## Ba-Ir-Pd-In compound BaIrPdIn<sub>2</sub> (P4/nmm, tetragonal), (100)-oriented surface, 4.7 Å thick
HSEsol+SOC results
remark: doubtful: it includes the strain energy of another functional's geometry
surface energy: 0.69 J/m²

## SnSTe (C2), neutral H interstitial, 24-atom cell, from the pure elements
DFT-PBEsol results
defect formation energy: 0.17 eV

## 8H-carborundum, Cl substituting for C (Cl<sub>C</sub>) (site 3 of 4), Cl doping level: 3.12%
DFT-r2SCAN results
remark: doubtful: the cell, or its vacuum, may be too small for this result
mean distance from the doped site to its 4 nearest neighbours: 2.357 Å
change in volume per atom: 1.896 %

## YScAs (P4/nmm)
MACE-MPA-0 (machine-learned potential) results
volume: 22.3 Å³ per atom